DFT results

compound	case	theory	remark	enthalpy minus the summed enthalpies of the isolated reactants, all at 298 K [kJ/mol]
post-reaction complex for the gas-phase silyl transfer Al(CH3)2Cl + SiHCl3 → Al(SiCl3)(CH3)2 + HCl	singlet state	PBE0-D3(BJ)//ωB97X-D3(BJ)	not checked against measurements	96.7
pre-reaction complex of the gas-phase silylation RhCl(CO)2 + Si2H6 → Rh(SiH3)(CO)2 + SiH3Cl	singlet state	ωB97M-V//ωB97X-D3(BJ)	not checked against measurements	-92.0
product complex for the gas-phase protonolysis reaction Co(CH2CHCH2)(CO)3 + CH3OH → Co(CH3O)(CO)3 + CH3CHCH2	singlet state	PW6B95-D3(BJ)//ωB97X-D3(BJ)	not checked against measurements	19.7
product complex of the gas-phase protolysis Ir(EtCp)(cod) + HI → Ir(cod)I + EtCpH	singlet; EtCpH: 1-ethylcyclopentadiene, cod: 1,5-cyclooctadiene	ωB97M-V//ωB97X-D3(BJ)	not checked against measurements	-53.1